First-principles data

Compound	Symmetry	System	Theory	Remark	Work function change relative to the clean surface [eV]
titanium(III) nitride	Fm-3m	C atom adsorption on the (100) surface, stepped (501) surface, unreconstructed, step direction [010], 10.5 Å terrace width, C midway across the terrace with 8.4 Å of step per C, bonded to 1 N and 1 Ti on the terrace	DFT (PBEsol)	converged only to about 0.04 eV	0.60
elemental rhodium	Fm-3m	C atom adsorption on the (111) surface, one carbon atom per 8.0 Å of close-packed B ledge (triangular microfacet), attached to 1 Rh at the ledge's edge, 1 in the terrace and 2 at the ledge's foot, on an unreconstructed (332) vicinal face with 12.3 Å terraces	DFT (PBEsol)	converged only to about 0.04 eV	0.14
elemental ruthenium	P63/mmc	Br atom adsorption on the (0001) surface, Br adsorbed in an hcp hollow at the A-type step (close-packed, square microfacet), coordinated to 2 edge Ru and 1 terrace Ru, 1 Br per 8.1 Å of step length, unreconstructed stepped (01-19) surface, terraces averaging 10.5 Å in width between alternating A- and B-type steps	DFT (PBEsol)	converged only to about 0.04 eV	-0.06
cobalt metal	Fm-3m	F atom adsorption on the (111) surface, fcc-hollow adsorption of F midway between close-packed steps (type B, triangular microfacet), 3-fold coordinated by terrace Co, F–F spacing 7.3 Å in the step direction, unreconstructed vicinal (332) with 11.3 Å terraces	DFT (PBEsol)	converged only to about 0.04 eV	0.09
Cu	Fm-3m	solute Pd on the (111) surface, unreconstructed, with the B step (close-packed, with a triangular microfacet), on the vicinal (332) surface with terraces 11.7 Å wide, one Pd per 7.6 Å of step, with Pd attached to the step as an adatom	DFT (PBEsol)	converged only to about 0.04 eV	-0.01